Simulation summary

According to r2SCAN+SOC, barium cadmium bismuth arsenide (Ba4Cd2BiAs3) [No. 8] (remark: doubtful: the gap is so narrow that the bands may be inverted) has an electron effective mass m* of 0.11 m0.